First-principles data

crystal  symmetry  case  experiment  theory  remark  surface energy γ [J m-2]
rhombohedral bismuth(11-20) slab  -  6.8 Å film  Bi (phase not stated): mean surface energy = 0.5 J/m² (513 K)  GGA-PBEsol  -  0.48
Rh (rhodium metal)  -  (001) facet, 5.7 Å film  -  MACE-MPA-0 (machine-learned potential)  -  2.32
AlGa2P3(100) slab  Cmc2_1, no. 36  5.8 Å film  -  MACE-MPA-0 (machine-learned potential)  -  0.63
HfZr2N3(001) slab  I4/mmm, no. 139  13.8 Å film  -  GGA-PBE  -  1.47
LuScSbBi(11-20) slab  R3m, no. 160  8.6 Å film  -  WC  -  1.13
Pt2AuAg(010) slab  C2/m, no. 12  4.2 Å film  -  GGA-PBEsol  -  1.89
GeSiO4  P2/c  (001) surface, 4.7 Å film  -  RPBE  doubtful: it includes the strain energy of another functional's geometry  0.17
B2NP(11-20) slab  R3m, no. 160  8.7 Å film  -  GGA-PBEsol  -  0.62
BaClBr(100) slab  P4/nmm, no. 129  7.4 Å film  -  GGA-PBE  -  0.19
AlCu(001) slab  Pmmn, no. 59  20.7 Å film  -  r2SCAN meta-GGA  doubtful: it includes the strain energy of another functional's geometry  1.47
Mo (molybdenum)  -  (111) facet, 7.3 Å film  Mo (Im-3m): mean surface energy = 1.96 J/m² (solid at melting point)  r2SCAN meta-GGA  doubtful: it includes the strain energy of another functional's geometry  3.30
C54 TiSi2  Fddd  (001) surface, 10.6 Å film  -  GGA-PBEsol  -  2.13
Ta3Nb(010) slab  Cmmm, no. 65  4.7 Å film  -  GGA-PBEsol  doubtful: it includes the strain energy of another functional's geometry  2.51
CdPb(11-20) slab  P-6m2, no. 187  10.2 Å film  -  PW91  -  0.37
β-tin nitride(0001) slab  P6_3/m, no. 176  8.6 Å film  -  PBE+D3(BJ)  doubtful: it includes the strain energy of another functional's geometry  1.80
NiFe(11-20) slab  R-3m, no. 166  4.9 Å film  -  EAM (force field)  -  1.85
In4GaSb5(010) slab  Cm, no. 8  7.0 Å film  -  GGA-PBE  -  0.38
SnIn(010) slab  C2/m, no. 12  6.7 Å film  -  r2SCAN meta-GGA  -  0.28
wurtzite zinc telluride(11-20) slab  -  8.6 Å film  ZnTe (F-43m): surface energy = 0.56 J/m² ((110) face, fracture energy, fracture experiments)  GGA-PBEsol  -  0.29
YTaC2  R-3m  (10-10) surface, 5.6 Å film  -  r2SCAN meta-GGA  -  3.09
HfZrO4  P21  (100) surface, 5.1 Å film  -  SevenNet-l3i5 (machine-learned potential)  -  1.37
zinc-blende CdS  F-43m  (110) surface, 8.2 Å film  -  PET-OMat-S (machine-learned potential)  -  0.34
WMoSi4  C2/m  (100) surface, 15.6 Å film  -  GGA-PBEsol  -  2.73
TiTaSi2  P-6m2  (11-20) surface, 7.3 Å film  -  GGA-PBEsol  -  2.15
AgInBi  Imm2  (010) surface, 6.3 Å film  -  r2SCAN meta-GGA  doubtful: it includes the strain energy of another functional's geometry  0.46
FeSb2 (iron diantimonide)  Pnnm, no. 58  (001) facet, 7.8 Å film  -  DFT-LDA  doubtful: it includes the strain energy of another functional's geometry  1.40
theta-aluminum oxide(001) slab  -  16.3 Å film  Al2O3 (phase not stated): mean surface energy = 0.905 J/m² (polycrystal)  rigid-ion Morse (force field)  -  2.47
stishovite (SiO2)  P42/mnm  (001) surface, 8.1 Å film  SiO2 (phase not stated): mean surface energy = 0.287 J/m² (surface free energy in vacuo)  DFT-LDA  -  3.30
B2 RuAl  Pm-3m  (110) surface, 10.5 Å film  -  GGA-PBE  doubtful: it includes the strain energy of another functional's geometry  2.24
rock-salt barium sulfide(110) slab  -  8.9 Å film  -  GGA-PBE  doubtful: it includes the strain energy of another functional's geometry  0.65
TiSi (titanium monosilicide)  Cmmm, no. 65  (100) facet, 9.1 Å film  -  GGA-PBE  doubtful: it includes the strain energy of another functional's geometry  1.46
Ti2Mo3(100) slab  C2/m, no. 12  12.7 Å film  -  RPBE  doubtful: it includes the strain energy of another functional's geometry  2.31